Cu2 O2 Sr1 (I4$_{1}$/amd, No. 141) by DFT-PBE => ΔE$_{f}$ -1.39 eV atom⁻¹
Cd1 Hg2 Te5 Zn2 (Cm, No. 8) by DFT (LDA) => ΔE$_{f}$ -0.28 eV atom⁻¹
Bi2 Se1 Te2 (R3m, No. 160) by SevenNet-0 (machine-learned potential) (remark: doubtful: it includes the strain energy of another functional's geometry) => ΔE$_{f}$ -0.30 eV atom⁻¹ [expt.: Bi2 Se1 Te2 (R-3m): formation enthalpy -112 kJ/mol]
Al3 Ga1 P1 Sb3 (Amm2, No. 38) by PET-MAD-S 1.6 (machine-learned potential) => ΔE$_{f}$ -0.32 eV atom⁻¹
CuPt-ordered In2PAs (R3m) by PBE+D3 (remark: doubtful: it includes the strain energy of another functional's geometry) => ΔE$_{f}$ -0.23 eV atom⁻¹
Ge1 Hf1 N4 Si1 (Cc, No. 9) by DFT-r2SCAN (remark: doubtful: it includes the strain energy of another functional's geometry) => ΔE$_{f}$ -0.94 eV atom⁻¹
Nb3 P4 Ta1 (C2, No. 5) by PET-OMat-S (machine-learned potential) => ΔE$_{f}$ -0.97 eV atom⁻¹
Ge1 Hf2 Si3 (C2, No. 5) by DFT-PBEsol => ΔE$_{f}$ -0.58 eV atom⁻¹
Li1 Na1 Nb1 O6 Ta1 (R3, No. 146) by DFT-r2SCAN => ΔE$_{f}$ -2.83 eV atom⁻¹
Ni$_{2}$B (dinickel boride) (I4/mcm, No. 140) by SevenNet-0 (machine-learned potential) => ΔE$_{f}$ -0.31 eV atom⁻¹ [expt.: formation enthalpy -63.8 kJ/mol (tetragonal, 298 K)]
WMo3Te6S2 (Pm) by PW91 (remark: doubtful: it includes the strain energy of another functional's geometry) => ΔE$_{f}$ -0.37 eV atom⁻¹
Ge1 Mg1 P6 Si2 Zn2 (Cm, No. 8) by SevenNet-l3i5 (machine-learned potential) => ΔE$_{f}$ -0.22 eV atom⁻¹
monoclinic ZrO2 (P21/c) by DFT-r2SCAN (remark: doubtful: it includes the strain energy of another functional's geometry) => ΔE$_{f}$ -3.80 eV atom⁻¹ [expt.: formation enthalpy -1097.5 kJ/mol (baddeleyite, 298.15 K)]
Ge4 O1 S1 Se1 Te1 (Pm, No. 6) by SevenNet-l3i5 (machine-learned potential) (remark: doubtful: it includes the strain energy of another functional's geometry) => ΔE$_{f}$ -0.31 eV atom⁻¹
Al4 As3 P1 (Cm, No. 8) by DFT (LDA) (remark: doubtful: it includes the strain energy of another functional's geometry) => ΔE$_{f}$ -0.49 eV atom⁻¹
Al1 As3 Ga1 In1 (Imm2, No. 44) by DFT-PBE => ΔE$_{f}$ -0.34 eV atom⁻¹
InAlS3 (Cm) by PBE+D3 (remark: doubtful: it includes the strain energy of another functional's geometry) => ΔE$_{f}$ -0.88 eV atom⁻¹
Al2 In1 O6 Sc1 (R3, No. 146) by DFT-r2SCAN (remark: doubtful: it includes the strain energy of another functional's geometry) => ΔE$_{f}$ -3.07 eV atom⁻¹
Cs1 O2 Rb1 (Imm2, No. 44) by TPSS (remark: doubtful: it includes the strain energy of another functional's geometry) => ΔE$_{f}$ -1.01 eV atom⁻¹
In5GaSe6 (Cm), sheet, 1 layer by PET-OMAD-S+D3(BJ) (machine-learned potential) => ΔE$_{f}$ -0.33 eV atom⁻¹
Fe2P-type Pt2Ge (P-62m) by SevenNet-0 (machine-learned potential) => ΔE$_{f}$ -0.36 eV atom⁻¹
InGaSb2 (C2) by r2SCAN+rVV10 => ΔE$_{f}$ -0.19 eV atom⁻¹
Al3BN4, sheet by PBE+D3 => ΔE$_{f}$ -0.79 eV atom⁻¹
C3 Mo2 Nb3 Ti1 (P3m1, No. 156) by MACE-MPA-0 (machine-learned potential) => ΔE$_{f}$ -0.43 eV atom⁻¹
MnFeSe2 (P-3m1) by PET-OMat-S (machine-learned potential) => ΔE$_{f}$ -0.24 eV atom⁻¹
Ag1 Cu1 In1 Pd1 (P3m1, No. 156) by PET-OMat-S (machine-learned potential) => ΔE$_{f}$ 0.00 eV atom⁻¹
CaHfO2F2 (R3m) by DFT (LDA) => ΔE$_{f}$ -3.91 eV atom⁻¹
Ga1 In1 Se2 (R3m, No. 160) by PET-OMAD-S+D3(BJ) (machine-learned potential) => ΔE$_{f}$ -0.45 eV atom⁻¹
Au1 In2 Sn2 (Fmm2, No. 42) by DFT-r2SCAN (remark: doubtful: it includes the strain energy of another functional's geometry) => ΔE$_{f}$ 0.05 eV atom⁻¹
F2 H1 Na3 (C2/m, No. 12) by PW91 (remark: doubtful: it includes the strain energy of another functional's geometry) => ΔE$_{f}$ -1.91 eV atom⁻¹
Ba1 S6 Sr3 (Imm2, No. 44) by PET-OMat-S+D3(BJ) (machine-learned potential) => ΔE$_{f}$ -1.77 eV atom⁻¹
Al2 B2 Ba1 O7 (R32, No. 155) by MACE-MPA-0 (machine-learned potential) => ΔE$_{f}$ -3.00 eV atom⁻¹